We ran optB88-vdW on the Se_Te defect (5-fold site) in monoclinic TaCoTe2 (No. 14) (1 out of 16) and found that its density of states within about 0.4 eV of the Fermi energy is 0.710 states/eV per atom. When the Be_Mn defect (5-fold site) in tetragonal trimanganese dinitride (Mn3N2) (No. 139) (1 out of 24) is calculated with BEEF-vdW, the density of states within about 0.4 eV of the Fermi energy is 0.582 states/eV per atom, the spin polarization near the Fermi level is 1.80 %, the net spin magnetisation per cell is 3.946 Bohr magnetons and the largest single-site spin moment (m_max) is 2.783 Bohr magnetons. When the W_Mo defect (site 3 of 4) in triclinic TaMo4Se10 (No. 1) (1 out of 8) is calculated with BEEF-vdW, the density of states within about 0.4 eV of the Fermi energy is 0.375 states/eV per atom. We ran HSE06 on cubic Ti3Ir (No. 225) and found that its density of states within about 0.4 eV of the Fermi energy is 1.183 states/eV per atom. When the neutral Al_Nb defect (next to 1 Al, 8 Co and 5 Nb) in tetragonal NbRuCoAl (No. 99) (48-atom supercell) is calculated with r²SCAN (remark: not the ground state), the density of states within about 0.4 eV of the Fermi energy is 0.453 states/eV per atom, the spin polarization near the Fermi level is 38.23 %, the net spin magnetisation per cell is 13.1 Bohr magnetons and the largest single-site spin moment (m_max) is 1.642 Bohr magnetons. We ran r²SCAN+rVV10 on the Ti_Zr defect (next to 6 Al, 7 Au and 1 Ni) in trigonal Zr2NiAu3Al2 (No. 156) (12.5% Ti substitution) and found that its density of states within about 0.4 eV of the Fermi energy is 0.467 states/eV per atom. When Pb substituting for Bi in Zr6CuBi2 (P-62m) (16.7% Pb) is calculated with vdW-DF3-opt2, the density of states within about 0.4 eV of the Fermi energy is 0.941 states/eV per atom. We ran AM05 on the neutral In_Au defect in tetragonal BaAuIn2Ge (No. 107) (25-atom supercell) and found that its density of states within about 0.4 eV of the Fermi energy is 0.337 states/eV per atom. We ran AM05 on NiAs-type PtSn and found that its density of states within about 0.4 eV of the Fermi energy is 0.375 states/eV per atom. When the As_Al defect (next to 9 Al and 3 Mo) in rhombohedral MoAl5 (No. 167) (1 out of 40) is calculated with OFR2, the density of states within about 0.4 eV of the Fermi energy is 0.290 states/eV per atom. We ran BEEF-vdW on a neutral Zn vacancy in TaRhCoZn (F-43m) (32-atom cell) and found that its density of states within about 0.4 eV of the Fermi energy is 0.623 states/eV per atom, its spin polarization near the Fermi level is 27.52 %, its net spin magnetisation per cell is 5.185 Bohr magnetons and its largest single-site spin moment (m_max) is 0.699 Bohr magnetons. When the neutral V_Pr defect in tetragonal PrRu2Ge2 (No. 139) (25-atom supercell) is calculated with r²SCAN, the density of states within about 0.4 eV of the Fermi energy is 0.959 states/eV per atom, the spin polarization near the Fermi level is 48.57 %, the net spin magnetisation per cell is 9.312 Bohr magnetons and the largest single-site spin moment (m_max) is 2.057 Bohr magnetons. We ran LDA on the As_N defect (site 2 of 4) in monoclinic Zr7C3N4 (No. 8) (1 out of 12) and found that its density of states within about 0.4 eV of the Fermi energy is 0.266 states/eV per atom. When tetragonal dicobalt germanide (Co2Ge) (No. 129) is calculated with WC, the density of states within about 0.4 eV of the Fermi energy is 1.115 states/eV per atom, the spin polarization near the Fermi level is -60.66 % and the largest single-site spin moment (m_max) is 0.978 Bohr magnetons. We ran PBEsol on the I_Te defect (site 1 of 2) in monoclinic Y4SnPTe2 (No. 10) (1 out of 8) and found that its density of states within about 0.4 eV of the Fermi energy is 0.350 states/eV per atom. When the Bi_Si defect in tetragonal Ir3Si (No. 140) (12.5% Bi substitution) is calculated with LDA (remark: doubtful: the average over energy may be far from the value at the Fermi level itself, and can even change the other way), the density of states within about 0.4 eV of the Fermi energy is 0.596 states/eV per atom. When I substituting for Te in Y2TeS (R3m) (1 in 13) is calculated with r²SCAN+SOC (remark: doubtful: the average over energy may be far from the value at the Fermi level itself, and can even change the other way), the density of states within about 0.4 eV of the Fermi energy is 0.365 states/eV per atom. We ran PBEsol on the neutral Co_Cr defect in tetragonal CrCo4Ga3 (No. 123) (32-atom supercell) and found that its density of states within about 0.4 eV of the Fermi energy is 0.810 states/eV per atom, its spin polarization near the Fermi level is 21.80 %, its net spin magnetisation per cell is 14.36 Bohr magnetons and its largest single-site spin moment (m_max) is 1.721 Bohr magnetons. When B substituting for C (next to 3 Hf, 2 Nb and 1 Ta) in Hf3Ta2NbC6 (P-1) (1 in 12) is calculated with rev-vdW-DF2, the density of states within about 0.4 eV of the Fermi energy is 0.273 states/eV per atom. We ran HISS on triclinic SrAu3Si2 (No. 2) and found that its density of states within about 0.4 eV of the Fermi energy is 0.303 states/eV per atom. When the Sc_Ru defect in L12 NbRu3 (1 out of 24) is calculated with r²SCAN+rVV10, the density of states within about 0.4 eV of the Fermi energy is 1.041 states/eV per atom. We ran GAM on Mg4Pd3Au (R-3m) and found that its density of states within about 0.4 eV of the Fermi energy is 0.366 states/eV per atom. When monoclinic Au4Ag3CdIn (No. 8) is calculated with HSE06, the density of states within about 0.4 eV of the Fermi energy is 0.262 states/eV per atom. When a neutral Hf interstitial in Hf2TaS5Te (P3m1) (36-atom cell) is calculated with LDA, the density of states within about 0.4 eV of the Fermi energy is 0.311 states/eV per atom.